formula & space group & case & functional & remark & result \\
\hline
amorphous In-Ga mixed oxide with a molar In-to-Ga ratio of 1:5 & - & In atom (bonded to 6 O; 3.84 Å from the defect) at an O vacancy (charge 0; the missing O was bonded to 1 In and 2 Ga; nearest metals Ga at 1.5 Å, Ga at 1.7 Å, In at 2.2 Å, Ga at 3.5 Å and Ga at 3.6 Å) & r²SCAN & such values missed their lab check, which had only other elements; a learned potential made the glass; the sign means little, as η is near 1 & ¹¹⁵In quadrupole coupling C_Q (eQV_zz/h) -245 MHz; EFG asymmetry parameter η 0.94 \\
amorphous mixed oxide of indium, gallium and zinc in the atomic proportions 3:2:1 & - & O atom (bonded to 1 In and 2 Ga; 2.69 Å from the defect) at interstitial H (charge -1; as a hydroxyl; nearest metals Ga at 2.4 Å, Ga at 2.5 Å, Zn at 2.5 Å, In at 2.7 Å and In at 2.7 Å) & r²SCAN & such values missed their lab check; a learned potential made the glass; it may ionize in a larger cell; metals trap two of the electrons, and in HSE06 such forms are almost never as stable as charge +1 & ¹⁷O NMR quadrupolar coupling parameter C_Q 5.95 MHz; EFG asymmetry parameter η 0.32 \\
bare WC(0001), ending in W & - & ordered monolayer of the thiol C8H18S (R-SH → RS* + ½ H2, R = octyl), 5.47 molecules per nm², 2 per cell & rev-vdW-DF2 & this kind of calculation missed its lab check & molecular layer thickness, taken as the vertical distance from the uncoated surface's top atom to the layer's top atom, H not counted 11.1 Å \\
α-germanium & - & substitutional S adjacent to an interstitial O atom (S_{Ge}–O_{i}), in its lowest form at each charge & HSE06 & - & shift of the defect formation energy on -1.5% hydrostatic volume change, q = +1, Fermi level pinned at the valence band maximum 121 meV; shift of the defect formation energy on +1.5% hydrostatic volume change, q = +1, Fermi level pinned at the valence band maximum -121 meV; formation energy relative to the unstrained crystal at -2% biaxial strain in the (001) plane, most stable orientation, defect charge +1, Fermi energy at the valence band edge 269 meV; formation energy relative to the unstrained crystal at +2% biaxial strain in the (001) plane, most stable orientation, defect charge +1, Fermi energy at the valence band edge -78 meV; formation enthalpy change of the defect in charge state +1 with uniaxial loading along [110] to -1% strain, preferred orientation, Fermi energy at the valence-band edge 43 meV; formation enthalpy change of the defect in charge state +1 with uniaxial loading along [110] to +1% strain, preferred orientation, Fermi energy at the valence-band edge -97 meV \\
amorphous HfOF2 & - & reaction Hf(C2H5)3* + F* + Zn(C2H5)2(g) → Hf(C2H5)4* + ZnF(C2H5)(g) at a top Hf atom (originally bonded to 6 F), 1.39 nm² cell & RPBE//r²SCAN+rVV10 & not checked against measurements; one site of one small amorphous model & ΔE_rxn for the ligand-uptake step 2.58 eV \\
hydroxylated (101) face of α-cristobalite SiO2 with 4.9 OH nm⁻² present as single silanols & - & band of the wag of CH2 bonded to two C (mixed with the C-C stretch of CH bonded to two C and Ru; bend of CH bonded to two C and Ru; one mode per cell) at the reacting site before the step O-Ru(EtCp)* + N2H4 → O-Ru(NHNH2)* + EtCpH (earlier: Ru(EtCp)(dmpd) binds at O-H and loses dmpd as Hdmpd; dmpd = 2,4-dimethylpentadienyl), 1.6 nm² cell & PBEsol & such values missed their lab check in r2SCAN+rVV10; another conformer than in r2SCAN+rVV10 & harmonic frequency ω 1289 cm^-1 \\
ordered Mg0.5Zn0.5Se & P-4m2 & Re replacing Mg (Re_{Mg}), an ordered alloy & r²SCAN+rVV10 with HSE06 band edges + a polaron self-interaction correction & spin-orbit coupling matters here, and is left out; less sure for a partly filled d or f shell; the host's gap may be too narrow & (0/+) defect level above the top of the valence band 2.09 eV; donor ionization energy (0/+) 0.85 eV \\
β-silicon nitride & - & Hf replacing Si adjacent to a N monovacancy (Hf_{Si}–V_{N}), on the N site with 3 Si neighbours at a mean 1.74 Å, net spin 1 μB at charge -2 and 0 μB at charge -3 & HSE06 & such barriers missed their lab check, and real ones can be far lower & classical electron-capture energy barrier from the crossing of the configuration-coordinate curves, initial charge -2 0.09 eV; Marcus barrier for electron capture in charge state -2 0.11 eV \\
platinum at the coincidence-lattice interface of molybdenum (110) with the (0001) face of β-phase Si3N4 & - & one solute atom per 1.05 nm², matched at 15:2 surface cells, rotated by 19.5°, Si3N4 strained by 3.6% and 1.5% & RPBE & the same calculation in r2SCAN missed its lab check; an idealized interface, with no sites tried inside the Si3N4; the fracture surfaces are metastable & solute-induced change in the work of separation per solute atom in the Rice-Wang model, solute on the Mo side after fracture (negative = embrittling) 0.49 eV \\
Si2N2O (disilicon dinitride oxide) & Cmc2_1 & sinoite structure, axes c < b < a, in shear on (001) along [110], other stresses relaxed & r²SCAN & - & interatomic distance of the most elongated Si-N neighbor pair at 17.5% applied shear strain 1.749 Å; interatomic distance of the most elongated Si-N neighbor pair at 21% applied shear strain 1.759 Å; interatomic distance of the most elongated Si-N neighbor pair at 24.5% applied shear strain 1.769 Å; interatomic distance of the most elongated Si-N neighbor pair at 26.2% applied shear strain 1.774 Å; interatomic distance of the most elongated Si-N neighbor pair at 28% applied shear strain 1.780 Å; interatomic distance of the most elongated Si-N neighbor pair at 28.9% applied shear strain 1.785 Å \\
an O vacancy near the interface of amorphous HfO2 on amorphous Al2O3 & - & 5.5 Å into the amorphous HfO2 from interface 1, at a site bonded to 3 Hf & HISS & one site in one model; not converged with the cell's size; a lower structure may be missing; the same calculation in HSE06 missed its lab check & effective U for charge state +1 -0.44 eV \\
HfC (hafnium carbide) & Fm-3m & F trapped at a vacancy of Hf & r²SCAN & not checked against measurements; the lone vacancy reconstructs, with host C displaced off the lattice sites & log10 of the vacancy-to-host-atom ratio at which half of the fluorine is trapped at 100 °C -75.4; log10 of the vacancy-to-host-atom ratio at which half of the fluorine is trapped at 400 °C -41.4; log10 of the vacancy-to-host-atom ratio at which half of the fluorine is trapped at 800 °C -25.6 \\
monoclinic zirconium dioxide & - & Ru replacing Zr (Ru_{Zr}), charge 0, spin 1, about C1 symmetry, nucleus: Zr with 7 O at 2.05 to 2.26 Å, 3.17 Å from the atom with the most spin & DD-PBE0 on HSE06 geometries & hardly checked against measurements for such a metal; the isotropic part is numerically unsure by about 3 MHz; the isotropic part lacks core polarization & isotropic hyperfine parameter a for zirconium-91 -10.8 MHz \\
monoclinic hafnia & - & Sc replacing Hf adjacent to an interstitial Cu atom (Sc_{Hf}–Cu_{i}), charge 0, atom: Cu with 5 O at 2.00 to 2.25 Å, 1 Sc at 2.44 Å and 2 Hf at 2.65 to 2.82 Å, part of the defect & PBEsol ΔSCF on r²SCAN geometries & such values missed their lab check, which had only other elements & Cu 2p XPS chemical shift vs. Cu on the Hf site (q = -3) 2.40 eV \\
interfacial Ge dangling bond (Si₂Ge back-bonds) at SiO2 on unstrained Si0.25Ge0.75(001) & - & 1.4 Å into the Si0.25Ge0.75 from interface 1, total charge 0, reaction: Ge-H → bare Ge + H in a nearby bond & HSE06 & one path at one site in one model; more than one step, with one saddle converged; this method missed its lab check & forward reaction barrier 2.22 eV; energy of the transition state relative to the final state 0.64 eV \\
Sc at the Σ5 (310)[001] symmetric tilt grain boundary in bcc Mo & - & substituting for Mo, 1.27 solute atoms per nm² & PBEsol + Landauer transport & the same calculation in r2SCAN missed its lab check on pure metals' clean boundaries; may not be converged & added area-specific resistance vs. the undoped boundary 0.129 fΩ m²; resistance–area product (RA) 0.767 fΩ m²; 1 − T̄ (T̄ = mean electron transmission probability) 49.2 %; area-normalised Landauer conductance, G/A 0.6422 ×10¹⁵ S/m² \\
O occupying a subsurface interstitial site under the tetragonal MoSi2(110) surface with mixed Mo/Si termination & - & 1.9 O atoms/nm², most stable site up to 2.15 Å deep & rev-vdW-DF2 & a host atom moved far off its site & z(O) − z(top atoms of clean surface) -0.21 Å; d_min(O–Si) 1.75 Å; d_min(O–Mo) 2.19 Å; O Bader charge -1.31 e \\
hydroxylated alpha-Al2O3 (1-102) carrying 4.1 × 10¹⁴ terminal and 4.1 × 10¹⁴ bridging OH per cm² & - & band of the Al-O stretch of OH bonded to Al (5 modes per cell), 1.2 nm² cell & r²SCAN+rVV10 & not checked against measurements & infrared band strength per cell for out-of-plane polarisation 180 km/mol \\
RhSi & Pnma & La migration by the vacancy mechanism, on Si's site, paired with a vacancy of Si, axes b < a < c & optB86b-vdW on r²SCAN geometries & not checked against measurements; may not be converged with the cell's size; the host rearranges differently round the pair and the lone vacancy & Eb(solute–vacancy), with Eb > 0 for attraction 1.98 eV \\
cubic zinc selenide & - & I replacing Se (I_{Se}), in the growth that favours it most, with chemical potentials relative to the elements of -1.06 eV for I and -1.7 eV for Se & r²SCAN with HSE06 band edges & not checked against measurements & ΔEf(q = +1) with the Fermi energy at the VBM -0.98 eV; formation energy (EF = Eg/2) 0.23 eV \\
bare NiSi(010), in the setting Pnma, whose b is the shortest axis & - & surface Ni atom (bonded to 4 Si, and to S of the adsorbate; 0.2 Å above the adsorbate-free surface's top heavy atom) beside intact adsorbed SO2, coverage 0.89 per nm² & PBEsol ΔSCF on r²SCAN+rVV10 geometries & its lab check passed, but had no case like this; the thin slab distorts; the surface is metastable, as it has a lower form & Ni 2p3/2 CLS relative to the substrate component -0.54 eV \\
beta-gallium(III) oxide & - & S replacing O adjacent to an O self-interstitial (S_{O}–O_{i}), in its lowest form at each charge & HSE06 & not checked against measurements & hydrostatic strain-induced shift in formation energy for charge state q = 0 at ΔV/V = -1.5% 344 meV; hydrostatic strain-induced shift in formation energy for charge state q = 0 at ΔV/V = +1.5% -332 meV; E_form(ε_biax = -2%) − E_form(ε_biax = 0), (001) plane, q = 0 487 meV; E_form(ε_biax = +2%) − E_form(ε_biax = 0), (001) plane, q = 0 -439 meV; strain-induced shift in formation energy for charge state q = 0, uniaxial stress along [100], ε = -1% 36 meV; strain-induced shift in formation energy for charge state q = 0, uniaxial stress along [100], ε = +1% -27 meV \\
amorphous Ga-Zn mixed oxide with a molar Ga-to-Zn ratio of 2:1 & - & Ga atom (bonded to 5 O; to 4 O without the defect; 3.68 Å from the defect) at interstitial H (charge -1; as H on metal; nearest metals Ga at 1.6 Å, Ga at 2.0 Å, Ga at 2.5 Å, Ga at 3.1 Å and Zn at 3.4 Å) & LAK on r²SCAN geometries & such values missed their lab check; a learned potential made the glass; usually not the lowest form at this charge & ⁷¹Ga C_Q 14.5 MHz \\
short-circuited stack of SrO-ended SrRuO3(001) bottom electrode, tetragonal P4mm BaTiO3 (001) film and SrO-ended SrMoO3(001) top electrode & - & 17 cation planes thick, ending in TiO2, cubic perovskite SrRuO3 and cubic perovskite SrMoO3 strained to fit the film, abrupt single-domain model, polarized away from the top interface & PBEsol with a finer k-mesh on r²SCAN+rVV10 geometries & the same calculation in HSE06 missed its lab check; sensitive to the k-mesh; sensitive to spin; a band edge is near the Fermi level in r2SCAN+rVV10, so carriers may spill into the film & Φn (P pointing away from the interface) 0.19 eV; electron barrier height for polarization directed toward the interface 0.03 eV; depth of the valence-band maximum below the electrode Fermi level (P away from the interface) 1.63 eV; depth of the valence-band maximum below the electrode Fermi level (P toward the interface) 1.79 eV \\
amorphous mixed oxide of indium, gallium and zinc in the atomic proportions 2:1:1 & - & O atom (bonded to 1 In, 1 Ga and 1 Zn; 3.79 Å from the defect) at an O vacancy (charge +2; the missing O was bonded to 3 In and 1 Zn; nearest metals In at 2.2 Å, In at 2.4 Å, In at 2.4 Å, Zn at 2.9 Å and Ga at 3.5 Å) & HSE06 on r²SCAN geometries & such values missed their lab check; a learned potential made the glass; includes a lasting rearrangement of the glass & ¹⁷O NMR quadrupolar coupling parameter C_Q 4.64 MHz \\
NbAl3 (niobium trialuminide) & I4/mmm & vacancy-mediated migration of Au, on Al's site, paired with a vacancy of Al & PBEsol on r²SCAN geometries & not checked against measurements; activation energies built on it missed their lab check & migration energy in the (001) plane 1.66 eV; upper bound on the migration barrier for three-dimensional diffusion 1.82 eV; peak energy of the highest impurity–vacancy exchange step, measured from the most strongly bound impurity–vacancy pair 1.66 eV \\
gaseous SbCl & - & name: antimony monochloride & binary-encounter-Bethe (BEB) theory on G0W0 levels//ωB97X-D3(BJ) & not checked against measurements & electron-impact ionization rate constant (Maxwellian EEDF, Te = 2 eV) 5.3e-16 m³/s; electron-impact ionization rate constant (Maxwellian EEDF, Te = 3 eV) 3.4e-15 m³/s; electron-impact ionization rate constant (Maxwellian EEDF, Te = 5 eV) 1.8e-14 m³/s; electron-impact ionization rate constant (Maxwellian EEDF, Te = 10 eV) 7.7e-14 m³/s \\
reaction AlH2(N(CH3)2)* → AlH(N(CH3)2)* + H* on Al/Cu-terminated θ-CuAl2(101) & - & - & optB88-vdW//rev-vdW-DF2 & the same calculation in rev-vdW-DF2 missed its lab check & intrinsic activation energy of the surface step, from the adsorbed reactant 0.44 eV; transition-state energy referenced to the vapour-phase reactant -1.56 eV \\
gaseous Fe(C6H6)(C4H6)⁻ & - & doublet, anion of: (benzene)(butadiene)iron & B2GP-PLYP-D3(BJ)//ωB97X-D3(BJ) & spin-contaminated; the ion is at best metastable & E_elec(S = 3/2) − E_elec(S = 1/2) 1.01 eV \\
bare Ag(111) & - & band of the skeletal bend at N bonded to two Ag and two C (mixed with the rock of CH3 bonded to N; one mode per cell) at the reacting site after the step SiMe3(NMe2) → SiMe3* + NMe2*, 1.2 nm² cell & r²SCAN+rVV10 & the product may have lower forms & fraction of the band's vibrational character from the assigned motion 57 % \\
amorphous In-Zn mixed oxide with a molar In-to-Zn ratio of 1:5 & - & O atom (neighbours Zn at 1.95 Å (which has 4 O), Zn at 1.96 Å (5 O), Zn at 1.99 Å (4 O), In at 2.15 Å (4 O); 3.33 Å from the defect) at an O vacancy holding one H (charge 0; as H on metal; the missing O was bonded to 2 In and 1 Zn; nearest metals Zn at 2.0 Å, In at 2.1 Å, In at 2.6 Å, Zn at 2.8 Å and Zn at 3.0 Å) & r²SCAN & not checked against measurements; a learned potential made the glass; it may ionize in a larger cell; this form is never the stable one in HSE06 & ¹⁷O isotropic hyperfine coupling constant -26.7 MHz; smallest-magnitude principal value of the ¹⁷O hyperfine tensor -19.6 MHz; ¹⁷O hyperfine principal value (intermediate in magnitude) -19.8 MHz; ¹⁷O hyperfine principal value (largest in magnitude) -40.8 MHz \\
Zr at the Mo(110)/TiN(111) coincidence interface with N-terminated TiN & - & most stable site, one solute atom per 0.98 nm², matched at 14:13 surface cells, rotated by 0.8°, TiN strained by 0.2% and -2.7% & r²SCAN & an idealized interface, with no sites tried inside the TiN & r_min(Zr–N) measured from the solute 2.15 Å; r_min(Zr–Mo) measured from the solute 2.72 Å; Bader charge of the Zr solute 1.70 e; atomic volume of the Zr solute (Voronoi) 14.3 Å^3 \\